formula & symmetry & system & method & remark & result \\
\hline
hydroxylated monoclinic ZrO2(-111), with 4.5 bridging OH per nm² & - & surface Zr atom (bonded to 7 O, and to N of the adsorbate; 1.2 Å below the adsorbate-free surface's top heavy atom) beside the adsorbed product of the step O-H* + SiH2(NEt2)2 → O-SiH2(NEt2)* + HNEt2, coverage 0.75 per nm² & HSE06 ΔSCF on r²SCAN+rVV10 geometries & its lab check passed, but had no case like this; its calibration, in a metal, may not carry over; the product may have lower forms; less sure for a transition metal in a compound & core-level Zr 3d5/2 binding energy (from the vacuum level of the adsorbate-free surface, calibrated to one measured line) 186.56 eV \\
reaction NH$_2$* + O* → NH* + OH* on Ni-terminated δ-Ni$_2$Si(100) (axes b < a < c) & - & - & rev-vdW-DF2 & not checked against measurements & reaction energy (each species adsorbed separately) 0.49 eV \\
dissociation of adsorbed AlBr$_2$I into adsorbed AlBr$_2$ and I on the Al/Sc-terminated Al$_3$Sc(111) surface & - & - & RPBE//rev-vdW-DF2 & the saddle has no imaginary mode on a rigid slab & activation barrier from the adsorbed reactant 0.13 eV; energy of the transition state relative to the gas-phase reactant -1.08 eV \\
OH-terminated amorphous HfO$_2$ (6.7 OH nm⁻²) & - & reaction BuCCH → C6H9* + H* (by C-H scission; BuCCH = 1-hexyne), 1.19 nm² cell & optB88-vdW//r²SCAN+rVV10 & r2SCAN+rVV10 missed its lab check on barriers; one patch of a glass that a learned potential made & activation barrier (from the adsorbed state) 1.11 eV; transition-state energy (relative to the separated reactants) 0.03 eV \\
TiBr$_4$ on a (2×2)-O overlayer at fcc hollows on Ir(111), θ_O = 1/4 ML & - & coverage 0.98 per nm², intact & vdW-DF2 & at best metastable, as a reacted form is lower in r2SCAN+rVV10; a bond of the surface opens & shortest bond from adsorbate Ti to surface O 1.73 Å \\
Ge(111) surface with each topmost Ge atom bonded to one H atom & - & etch step (*Ge)GeF3 + HF(g) → *GeH + GeF4(g) (HF breaking the last Ge-Ge back bond; once the site has reacted with 2 HF), 1.25 nm² cell & r²SCAN+rVV10 & may include the relief of strain in an etched pit; other bonds change too; the product probably lies well above its usual form & length of the new Ge-H bond in the product 1.81 Å \\
bare (110) face of molybdenum & - & MoO2Cl2 adsorbed on a full inhibitor layer of ethanethiol (bound by EtSH → C2H5S* + ½ H2; 5.9 per nm²), less one molecule per cell,, 1.54 nm² cell, gas at 10 Pa & transition-state theory on r²SCAN+rVV10 & not checked against measurements; it binds more strongly between the inhibitors; the adsorbed precursor is ionized, so this holds only at about one per cell; with estimated vibrations & log10 of the equilibrium fractional coverage by the intact molecule, ignoring reactions (400 °C) -4.0 \\
interstitial oxygen in amorphous In$_2$O$_3$ & - & at a site where it rests at charge 0 as a peroxide ion, with O bonded to In at 2.20 Å, In at 2.49 Å, In at 2.58 Å, In at 2.65 Å, and O bonded to In at 2.21 Å, In at 2.27 Å, In at 2.31 Å & HSE06 (relaxed in HSE06) & a learned potential made the glass; not checked against measurements, and a related check on crystals missed; the RPA puts such levels lower in energy; one site in one model & transition level below conduction band (0/-2) 0.09 eV \\
Si$_{40}$C$_{44}$H$_{60}$ model of a-SiC:H at 42 at% H & - & one CO molecule, at one cell's bottleneck, in a ring of 9 Si and 9 C atoms, centred 1.53 Å from the nearest atom of the undisturbed glass, closest contact C to H 1.86 Å & rev-vdW-DF2 on r²SCAN+rVV10 geometries & not checked against measurements; the glass is a bond-switching model; for the intact gas, which may also react with the glass; a lower path may be missing & barrier to permeation (highest point of the easiest path through the glass, relative to the free gas) 1.90 eV; barrier to diffusion (highest point of the easiest path through the glass, relative to the lowest site) 1.87 eV \\
aqueous conversion of [MoO2(PO4)(OH)(H2O)]²⁻ (distorted octahedral, singlet, ligand bound by 2 phosphoryl O) to [MoO3(HPO4)(H2O)]²⁻ (octahedral, singlet, ligand bound by 2 phosphoryl O, protonated at phosphoryl O) & - & balanced by liquid water; ligand, in any protonation state: phosphate & r²SCAN-D4/SMD//B3LYP-D4 with no outer waters & not checked against measurements & standard Gibbs energy change at 25 °C 4.0 kJ/mol \\
amorphous SiO2 with 4.1 OH per nm² & - & band of the antisymmetric Si-O stretch of O bonded to two Si (the higher in wavenumber of 2 such; one mode per cell) at the reacting site after the step O-H* + O-SiMe2(NMe2)* → (O)2SiMe2* + HNMe2 (earlier: SiMe2(NMe2)2 binds at O-H and loses NMe2 as HNMe2), 1.5 nm² cell & PBEsol & not checked against measurements; one small patch, and a learned potential made the glass; the product may have lower forms; rough, from few k-points & infrared intensity (per cell, summed over both in-plane directions) 270 km/mol \\
gas-phase reaction In(OtBu)3 + H2S → In(OtBu)2(SH) + tBuOH & - & - & r²SCAN-D4//PBE0-D3(BJ) & not checked against measurements; the saddle lies below the separated products; the reactants first form a complex; the barrier from the reactants' complex may be much higher & activation enthalpy at 298 K (one step, from separated reactants) -53.8 kJ/mol \\
Ru & No. 194 & [0001]-oriented step edge on the (10$\bar{1}$0) face, unreconstructed, terrace ending in a close pair of planes, one layer high, from the vicinal (3-1-20) surface with terraces 6.7 Å wide, second lowest-energy edge termination in PBEsol, whose least coordinated atom is Ru with 5 neighbours & r²SCAN+rVV10 on rescaled PBEsol geometries & this method missed its lab check; run without spin, though a magnetic state lies lower & step formation energy per period 1151 meV; step formation energy per length 270.6 meV/Å \\
the gas-phase dissociative electron attachment e⁻ + c-C4H3F5 → C4H2F5 (SMILES FC1[CH]C(F)(F)C1(F)F) + H⁻ & - & parent molecule: 1,1,2,2,3-pentafluorocyclobutane & B2GP-PLYP-D3(BJ)//ωB97X-D3(BJ) & not checked against measurements & thermochemical threshold energy at 0 K 3.81 eV \\
amorphous oxide of In and Ga in the atomic ratio 1:1 & - & In atom (neighbours O at 2.04, 2.16, 2.16 and 2.17 Å; nearest metal Ga at 3.41 Å; 2.03 Å from the defect) at an O vacancy (charge +1; the missing O was bonded to 3 In; nearest metals In at 2.0 Å, In at 2.0 Å, In at 2.4 Å, Ga at 3.2 Å and In at 3.5 Å) & r2SCAN & a learned potential made the glass; this form is never the stable one in HSE06 & net s spin on the atom (in its PAW sphere) 0.046 electrons; net p spin on the atom (in its PAW sphere) 0.025 electrons; net d spin on the atom (in its PAW sphere) 0.006 electrons \\
gaseous GeH(C2H4) & - & name: (ethylene)hydridogermanium & ωB97M-V//ωB97X-D3(BJ) & not checked against measurements & adiabatic ionization energy 6.84 eV \\